Computed values

Calculations on ordered Al₀.₅In₀.₅CuO₂ (space group P-3m1) (ε_biax = -1.6% in the (0001) plane) with MACE-MPA-0+D3(BJ) (machine-learned potential) yield a cell volume per atom of 11.7 Å³/atom.
Calculations on MoTiCrN₃ (space group P3m1) with RPBE yield a net spin moment of 0.36 Bohr magnetons per atom.
Calculations on Al₆GaN₇ (space group R3m) (P = 20 GPa) with GGA-PBEsol yield a ΔV/V of -8.104 %.
Calculations on ordered BaZr₀.₅Ti₀.₅O₃ (space group P4/mmm) (ε_biax = +1.5% in the (110) plane) with GGA-PBE yield an a of 5.839 Å, a c lattice constant of 4.212 Å, a theoretical density of 5.897 g/cm3, a mean nearest-neighbor separation of 2.215 Å, a minimum distance from Ba to its nearest neighbors of 2.919 Å and a maximum distance from Ba to its first-shell neighbors of 2.967 Å.
With GGA-PBEsol, we obtain for chalcopyrite SnBeAs₂ (space group I-42d) (uniaxial strain ε = -0.5% along [110]) a cell volume per atom of 21.8 Å³/atom.
With rVV10, we obtain for NaSbSTe (space group Pmm2) an E_f of -0.51 eV/atom.
Calculations on VNbTaZrC₄ (space group R3m) with r2SCAN+D3(BJ)-ATM+SOC (remark: doubtful: it includes the strain energy of another functional's geometry) yield an E_f of -0.74 eV/atom.
With LDA, we obtain for rock-salt scandium nitride (space group Fm-3m) (remark: doubtful) a DOS near E_F (about ±0.2 eV) of 0.029 states/eV per atom.
With GGA-PBE, we obtain for ScAlO₃ (space group Pm-3m) an E_f of -2.86 eV/atom.
With GGA-PBEsol, we obtain for CrMo₂NbN₄ (space group P2/m) (+2.25% axial strain along [100] at fixed cross-section) (remark: doubtful) a net spin moment of 0.07 Bohr magnetons per atom.
With GGA-PBEsol, we obtain for Zn₂CuMgO₄ (space group P3m1) (constrained to the MgCdZn₂O₄ lattice) a net spin moment of 0.07 Bohr magnetons per atom.
In the lab, BiFeO3 (perovskite) shows a saturation moment per atom of 0.01 μB (in a saturating field, 5 K, weak ferromagnetism of canted antiferromagnet, epitaxial film, SQUID magnetometry). Calculations on BiFeO3 (space group P4mm) with GGA-PBEsol (remark: not the ground state) yield a net spin moment of 0.94 Bohr magnetons per atom.